Computed values

1. monoclinic Ag₂HgSnTe₂Se₂ (C2): HSE06 HSE06 hole complexity factor 1.1, smallest eigenvalue of the HSE06 hole effective mass tensor 0.41 mₑ, mh* in the heaviest direction (HSE06) 0.73 mₑ, minimum vertical separation between the two highest valence bands near the VBM (HSE06) 0.06 eV, assured HSE06 complexity factor for holes 1.1, assured m*_DOS,h (HSE06) 0.55 mₑ